{"compound": "pristine Ru(0001) slab", "system": "band of the up-and-down vibration of H bonded to three Ru (mixed with the in-plane vibration of H bonded to three Ru; one mode per cell) at the reacting site after the step C5H5* → C5H4* + H* (earlier: Cp is adsorbed alone), 1.0 nm² per periodic cell", "method": "rev-vdW-DF2", "remark": "such values missed their lab check in r2SCAN+rVV10; the product may have lower forms", "harmonic wavenumber [cm-1]": 1168}
{"compound": "3C-SiC", "space_group": "F-43m", "system": "Co on Si's site, 3C polytype, charge 0, spin 1/2, about Cs symmetry, nucleus: Si with 4 C at 1.88 to 1.90 Å, 3.08 Å from the atom with the most spin, mean of 2 alike, the higher in isotropic coupling's size of 2 such", "method": "HSE06", "net spin on the atom (in its Voronoi cell) [electrons]": -0.001, "net s spin on the atom (in its PAW sphere) [electrons]": 0.001, "net p spin on the atom (in its PAW sphere) [electrons]": 0.001, "net d spin on the atom (in its PAW sphere) [electrons]": -0.003}
{"compound": "RhSi", "space_group": "Pnma", "system": "iridium diffusion via vacancies, replacing rhodium, paired with a rhodium vacancy, b the shortest and c the longest axis", "method": "RPBE on r²SCAN geometries", "remark": "the same calculation in r2SCAN missed its lab check", "activation energy of diffusion at a fixed vacancy concentration [eV]": 2.62}
{"compound": "amorphous Ga-Zn oxide (Ga:Zn = 5:1)", "system": "O atom (bonded to 2 Ga and 1 Zn; 2.28 Å from the defect) at interstitial H (charge +1; as a hydroxyl; nearest metals Ga at 2.4 Å, Ga at 2.4 Å, Ga at 2.8 Å, Ga at 3.0 Å and Ga at 3.1 Å)", "method": "r2SCAN", "remark": "not checked against measurements; a learned potential made the glass; without the cell's charged background, about 0.2 eV higher per unit of positive charge; with the core hole its sign may differ", "initial-state O 1s binding-energy shift (relative to its element's mean in the defect-free film) [eV]": -0.12, "initial-state O 1s binding-energy shift (relative to the same atom without the defect) [eV]": 0.25}
{"compound": "WF6/WSi2(112) adsorption system (tetragonal phase, Si-terminated, 14.5 Si/nm² preadsorbed)", "system": "slab cell with a surface area of 1.24 nm²", "method": "rev-vdW-DF2", "remark": "this method missed its lab check on clean surfaces; an adsorbed state may be short-lived; the search may have missed a lower arrangement of the layer; it binds differently on the clean surface", "change in adsorption energy from the clean surface (positive if weaker) [eV]": 0.54}
{"compound": "O vacancy with 2 N in place of 2 O beside it near the interface of monoclinic HfO2(001) on amorphous SiO2", "system": "0.7 Å from interface 1 in m-HfO2", "method": "r2SCAN", "remark": "one site in one model; the same calculation in HSE06 missed its lab check", "transition level above valence band of monoclinic HfO2 (0/-1) [eV]": 3.96}
{"compound": "a-GaZnO (Ga:Zn = 2:1)", "system": "Ga atom (bonded to 4 O at 1.84 to 1.92 Å), quenched, defect-free, sample ID 5", "method": "r²SCAN with semicore states", "remark": "such values missed their lab check; a learned potential made the glass", "quadrupole coupling C_Q of ⁷¹Ga [MHz]": -14.5}
{"compound": "(0001) face of α-quartz (SiO2) carrying 9.7 geminal silanol groups per square nanometre", "system": "ordered monolayer of the aminosilane C10H16F9NSi (O-H* + R-SiMe2(NMe2) → O-SiMe2R* + HNMe2, R = 1H,1H,2H,2H-perfluorohexyl), 2.44 × 10¹⁴ molecules/cm², 2 per cell", "method": "rev-vdW-DF2", "remark": "not checked against measurements", "reaction energy per molecule (from the uncoated surface and the gas, negative if favourable) [eV]": -0.83, "reaction energy per area (from the uncoated surface and the gas, negative if favourable) [eV/nm²]": -2.0}
{"compound": "reaction SiH3N(CH3)2* → N(CH3)2* + SiH3* on Si-terminated CoSi2(111) whose surface already holds 3.6 CO per nm²", "system": "slab cell with a surface area of 1.12 nm²", "method": "harmonic transition-state theory on rev-vdW-DF2", "remark": "this method missed its lab check on clean surfaces' barriers; a lower path may have been missed; may be too fast, as any rise to the separated fragments isn't counted", "log10 of the forward rate constant in s⁻¹ (200 °C)": 4.8, "log10 of the forward rate constant in s⁻¹ (300 °C)": 6.1, "log10 of the forward rate constant in s⁻¹ (400 °C)": 7.0}
{"compound": "(111) CdF2", "system": "reaction Cd(NH3)* + 2 F* → Cd vacancy + CdF2(NH3)(g) at a top Cd atom (originally bonded to 7 F), 1.50 nm² slab cell", "method": "RPBE//r²SCAN+rVV10", "remark": "not checked against measurements", "desorption energy of the etch product [eV]": 2.47}
{"compound": "rutile-structured TiO2 with Ti-site co-substitution of 1 Y and 1 Sb per 16-f.u. supercell", "system": "lowest-energy configuration found, relaxed to zero stress, space group Cm, parent rutile axes with a ≤ b", "method": "LDA", "remark": "not checked against measurements; the rutile cell can't hold a distortion that may lower it", "lattice constant a [Å]": 4.585, "lattice constant b [Å]": 4.585, "lattice constant c [Å]": 2.969, "volume per formula unit [Å³]": 31.21, "largest deviation of a cell angle from 90° [degrees]": 0.5}
{"compound": "In-Ga-Zn oxide (amorphous, 1:1:2 metal atomic ratio)", "system": "metal with a share of the trapped electrons at an O vacancy holding one H (charge -1; with two electrons trapped on metals)", "method": "HSE06 ΔSCF on r²SCAN geometries", "remark": "not checked against measurements; a learned potential made the glass; without the cell's charged background, about 0.2 eV higher per unit of positive charge; some sites may ionize in a larger cell; some sites include a lasting rearrangement of the glass; most sites are probably less stable than at charge +1", "core-level Ga 2p binding-energy shift (relative to its element's mean in the defect-free film, mean over 12 sites where that is Ga) [eV]": -0.68, "core-level Ga 2p binding-energy shift (relative to its element's mean in the defect-free film, lowest of 12 sites where that is Ga) [eV]": -1.22, "core-level Ga 2p binding-energy shift (relative to its element's mean in the defect-free film, highest of 12 sites where that is Ga) [eV]": -0.16, "core-level In 3d binding-energy shift (relative to its element's mean in the defect-free film, mean over 23 sites where that is In) [eV]": -0.41, "core-level In 3d binding-energy shift (relative to its element's mean in the defect-free film, lowest of 23 sites where that is In) [eV]": -0.92, "core-level In 3d binding-energy shift (relative to its element's mean in the defect-free film, highest of 23 sites where that is In) [eV]": 0.09}
{"compound": "cubic Sc2O3", "space_group": "Ia-3", "system": "interstitial Pt", "method": "r²SCAN with HSE06 band edges", "remark": "a lower state may be missing; the guest may have taken a host atom's site; spin-orbit coupling matters here, and is left out; less sure for a partly filled d or f shell; the host's gap may be too narrow", "transition level above valence band (0/-2) [eV]": 4.43, "transition level below conduction band (0/-2) [eV]": 1.26}
{"compound": "interstitial oxygen near the interfaces of SiO2 on the polar basal faces of 4H-SiC", "system": "7.2 Å deep on the 4H-SiC side of interface 1, Si-face 4H-SiC(0001)/SiO2, 1 C + 2 Si bonds at q = +2, 4 Si bonds at q = -2", "method": "TASK", "remark": "one site in one model; a metastable level in HSE06; the same calculation in HSE06 missed its lab check", "transition level above valence band of 4H-SiC (-1/-2) [eV]": 0.59}
{"compound": "the reaction CH3CH2OH* → CH3CHOH* + H* on Ir(111) precovered with 2.9 PF3 per nm²", "system": "1.03 nm² cell", "method": "harmonic transition-state theory on r²SCAN+rVV10//rev-vdW-DF2", "remark": "the same calculation in rev-vdW-DF2 missed its lab check on clean surfaces' barriers", "log10 of the forward rate constant in s⁻¹ (200 °C)": 7.0, "log10 of the forward rate constant in s⁻¹ (300 °C)": 8.1, "log10 of the forward rate constant in s⁻¹ (400 °C)": 8.8, "log10 of the backward rate constant in s⁻¹ (300 °C, per site at unit coverages)": 5.0}
{"compound": "intermediate in the gas-phase exchange of ligands between WOF4 and Al(C2H5)3 to give WO(C2H5)F3 and Al(C2H5)2F", "system": "S = 0, new bonds formed and old bonds not yet broken", "method": "PW6B95-D3(BJ)//ωB97X-D3(BJ) (ωB97X-V for some structures)", "remark": "not checked against measurements", "enthalpy at 298 K relative to the separated reactants [kJ/mol]": -74.8}
{"compound": "a-GaZnO (Ga:Zn = 1:1)", "system": "O atom (bonded to 4 Zn at 1.95 to 2.06 Å), quenched, defect-free, sample ID 7", "method": "LAK on r²SCAN geometries", "remark": "such values missed their lab check; a learned potential made the glass", "quadrupole coupling C_Q of ¹⁷O [MHz]": -1.33}
{"compound": "InP", "space_group": "F-43m", "system": "periodically ordered alloy containing 1 Sn_In per 8 In lattice sites, F-43m In7SnP8 cell, zero net charge, [111] tensile loading, transverse and shear stresses relaxed", "method": "r2SCAN", "volume change (at 15% tensile strain) [%]": 8.5, "volume change (at 17.5% tensile strain) [%]": 10.7, "volume change (at 18.8% tensile strain) [%]": 11.9, "volume change (at 20% tensile strain) [%]": 13.3}
{"compound": "In2O3 in the Ia-3 structure with 1.56% substitution of In by La (4.8×10²⁰ cm⁻³)", "system": "periodically repeated neutral dopants, site with 6 O neighbors and point symmetry 2, r2SCAN lattice constants of the pristine host, no SOC", "method": "LAK on r²SCAN geometries", "remark": "not checked against measurements; another form is close in energy, and other methods may prefer it", "band velocity relative to the undoped band's (corrected for the array's band folding, conduction band, at the level that one electron per dopant would reach)": 0.99, "spectral weight kept by the unfolded band (conduction band, at the level that one electron per dopant would reach) [%]": 98, "share of the band on La (conduction band, at the level that one electron per dopant would reach) [%]": 0.2, "share of the band on the replaced atom before doping (conduction band, at the level that one electron per dopant would reach) [%]": 0.9}
{"compound": "In-Ga-Zn oxide (amorphous, 2:3:1 metal atomic ratio)", "system": "O atom (bonded to 3 Ga; to 2 Ga and 1 Zn without the defect; 3.19 Å from the defect) at an O vacancy holding two H (charge +2; as one H on metal and a hydroxyl; the missing O was bonded to 1 In and 2 Ga; nearest metals Ga at 1.9 Å, In at 1.9 Å, Ga at 3.1 Å, Ga at 3.2 Å and Ga at 3.6 Å)", "method": "LAK on r²SCAN geometries", "remark": "such values missed their lab check; a learned potential made the glass; includes a lasting rearrangement of the glass; the sign means little, as η is near 1", "quadrupole coupling C_Q of ¹⁷O [MHz]": 3.65}
{"compound": "MgZnSe2", "space_group": "P-4m2", "system": "In on Zn's site, an ordered alloy", "method": "DD-RSH-CAM", "remark": "a lower state may be missing; a charge may not be stable; this method missed its lab check on levels", "zero phonon line (hole capture at charge 0) [eV]": 3.40, "relaxation energy (hole capture at charge 0) [eV]": 0.54, "mean phonon energy (hole capture at charge 0) [meV]": 25, "lower bound on the Huang Rhys factor (hole capture at charge 0)": 22.1, "classical barrier to nonradiative capture (hole capture at charge 0) [eV]": 3.76, "emission peak if radiative (hole capture at charge 0) [eV]": 2.86}
{"compound": "Si2H6* → SiH3SiH2* + H* on NiSi(111) (Ni/Si-terminated) with 1.9 nm⁻² of preadsorbed N,N'-dimethylacetamidinate", "system": "1.54 nm² cell, Me-amd: N,N'-dimethylacetamidinate", "method": "harmonic transition-state theory on rev-vdW-DF2", "remark": "this method missed its lab check on clean surfaces' barriers; an adsorbed state may be short-lived; the layer rearranges into a higher form than its reference, and a lower one may exist; the search may have missed a lower arrangement of the layer; getting through the layer probably has a higher barrier", "log10 of the forward rate constant in s⁻¹ (200 °C)": 9.8, "log10 of the forward rate constant in s⁻¹ (300 °C)": 10.0, "log10 of the forward rate constant in s⁻¹ (400 °C)": 10.2}
{"compound": "hydroxylated (0001) surface of wurtzite ZnO with 5.6 bridging OH groups per nm²", "system": "O atom (bonded to H and C, and to Zn of the surface; accepting an H bond from O, donating an H bond to O) of intact adsorbed acetylacetone (enol), 0.92 nm⁻² coverage", "method": "r²SCAN ΔSCF on r²SCAN+rVV10 geometries", "remark": "the slab has an unscreened polarization field; the slab's own field lowers the top's lines by roughly 0.2 eV against the substrate's; at best metastable, as a reacted form is lower; a bond of the surface opens", "core-level O 1s binding energy (from the vacuum level of the adsorbate-free surface, calibrated to one measured line) [eV]": 535.53, "core-level O 1s binding-energy shift (relative to the substrate's own line) [eV]": 2.26, "initial-state part of the O 1s shift (relative to the substrate's own line) [eV]": 1.16}
{"compound": "amorphous Al2O3 sandwiched between TiN(001) electrodes", "system": "Al atom (bonded to 5 O at 1.82 to 2.11 Å and 1 N at 2.00 Å; bonded to the added O; 2.0 Å into the amorphous Al2O3 from the electrode's outer plane) at interstitial O (1.9 Å into the amorphous Al2O3 from the electrode's outer plane) in a stack", "method": "r²SCAN ΔSCF", "remark": "atoms' shifts narrowly missed their lab check; one small model of the interface; the stack has a lower, rebuilt form; includes a wider rearrangement of the stack; the oxide's binding energies are probably too high", "core-level Al 2p binding energy (from the Fermi level, calibrated to one measured line) [eV]": 75.36}
{"compound": "amorphous In-Ga-Zn oxide (In:Ga:Zn = 1:4:1)", "system": "Ga atom (bonded to 5 O; to 4 O without the defect; 3.68 Å from the defect) at an O vacancy (charge 0; the missing O was bonded to 3 Ga; nearest metals Ga at 1.4 Å, Ga at 1.7 Å, Ga at 2.0 Å, Ga at 3.3 Å and Ga at 3.7 Å)", "method": "r2SCAN", "remark": "not checked against measurements; a learned potential made the glass; includes a lasting rearrangement of the glass; with the core hole its sign may differ", "initial-state Ga 1s binding-energy shift (relative to its element's mean in the defect-free film) [eV]": 0.34, "initial-state Ga 1s binding-energy shift (relative to the same atom without the defect) [eV]": 0.45}
{"compound": "monoclinic Ga2O3", "system": "titanium-carbon pair (Ti_{Ga}–C_{O}), charge 0, spin 1/2, on the Ga site with 6 O at a mean 2.00 Å and the O site with 3 Ga at a mean 1.87 Å, about Cs symmetry, nucleus: Ti with 1 C at 1.91 Å and 5 O at 1.92 to 2.15 Å, part of the defect, 1.91 Å from the atom with the most spin", "method": "r²SCAN on HSE06 geometries", "remark": "this charge is never the stable one", "net spin on the atom (in its Voronoi cell) [electrons]": 0.115}
{"compound": "(101) ZnF2", "system": "reaction Zn(acac)* + F* + Sn(acac)2(g) → Zn(acac)2* + SnF(acac)(g) at a top Zn atom (originally bonded to 5 F), 1.32 nm² slab cell", "method": "HSE06-D3(BJ)//r²SCAN+rVV10", "remark": "not checked against measurements; a state may be metastable", "reaction energy of the ligand's uptake [eV]": -0.37}
{"compound": "gaseous C2F4", "system": "name: tetrafluoroethylene", "method": "binary-encounter-Bethe (BEB) theory on G0W0 levels//ωB97X-D3(BJ)", "remark": "not checked against measurements", "electron-impact ionization rate coefficient (Maxwellian electrons, kT = 2 eV) [m³/s]": 5.8e-17, "electron-impact ionization rate coefficient (Maxwellian electrons, kT = 3 eV) [m³/s]": 5.5e-16, "electron-impact ionization rate coefficient (Maxwellian electrons, kT = 5 eV) [m³/s]": 4.6e-15, "electron-impact ionization rate coefficient (Maxwellian electrons, kT = 10 eV) [m³/s]": 3.3e-14}
{"compound": "short-circuited Pt(111)/ZrO2(001)/Pt(111) capacitor with a polar Pca2_1 film", "system": "8 cation layers, mismatch taken up by straining the fcc Pt, abrupt interfaces, no domain walls, P = 0 taken at cubic fluorite", "method": "PBEsol with a finer k-mesh on r²SCAN+rVV10 geometries", "remark": "the same calculation in r2SCAN+rVV10 missed its lab check; the electrode is strained by up to 5.3%; an electrode reconstructed; includes any change in the interface's bonding", "change in the electron barrier on polarization switching (pointing away from the electrode minus toward it) [eV]": -0.40}
{"compound": "amorphous In2O3", "system": "O atom (bonded to 4 In; to 3 In without the defect; 2.81 Å from the defect) at two interstitial H from a split H2 (charge 0; as one H on metal and a hydroxyl; the metals nearest to either H are In at 1.7 Å, In at 2.7 Å, In at 2.8 Å, In at 2.9 Å and In at 3.2 Å)", "method": "HSE06 on r²SCAN geometries", "remark": "such values missed their lab check; a learned potential made the glass; includes a lasting rearrangement of the glass; the sign means little, as η is near 1", "quadrupole coupling C_Q of ¹⁷O [MHz]": 3.16}
{"compound": "W", "space_group": "Im-3m", "system": "chromium atoms randomly occupying tungsten lattice sites, N_defects/N_sites = 25.0/100", "method": "PBEsol", "typical distance from Cr to the nearest Cr [Å]": 2.61, "typical distance from Cr to the nearest W [Å]": 2.59, "typical distance from W to the nearest W [Å]": 2.64}
{"compound": "CdTe", "system": "titanium replacing cadmium (Ti_{Cd}), M_tot = 1 μ_B at q = +1, M_tot = 2 μ_B at q = 0", "method": "HSE06", "remark": "such barriers missed their lab check, and real ones can be far lower", "classical capture barrier from the configuration-coordinate curves (electron capture at charge +1) [eV]": 0.29, "Marcus capture barrier (electron capture at charge +1) [eV]": 0.27, "classical capture barrier from the configuration-coordinate curves (hole capture at charge 0) [eV]": 0.22, "Marcus capture barrier (hole capture at charge 0) [eV]": 0.21}